Y2In12Sn10PTe23 (Imm2, #44) | r2SCAN+rVV10 | atomic volume 31 A^3/atom
(150)-oriented WNiB2 surface (Cmcm, #63) | DFT (r2SCAN) | specific surface energy 2.2 J/m²
TlAsS3 (Immm, #71) | r2SCAN+rVV10 | signed distance to the hull of all other phases (positive above) 71 meV per atom
V2W10N13 (I4/mmm) | DFT (r2SCAN) | D_calc 12.84 g/cm3 | signed distance to the hull of all other phases (positive above) 43 meV per atom | E_coh per atom 6.65 eV per atom | N(E_F) 0.28 per eV per atom
Sr2Ir3O8 (P4_132, #213) | r2SCAN+rVV10 | formation enthalpy -1.4 eV per atom
GdNi3 (R-3m), neutral Ni vacancy | DFT (r2SCAN) | total magnetic moment change ΔM upon vacancy formation 1 Bohr magnetons
Mg24Zn4CrV3O32 (Fmmm) | r2SCAN+U | largest local moment 3.12 Bohr magnetons | spontaneous magnetization 0.00 T | FM stabilisation energy against the most favourable competing order -52 meV per magnetic atom
lithium hexafluorostannate (Li2SnF6) (P-31m, #162) | r2SCAN+rVV10 | atomic volume 12 A^3/atom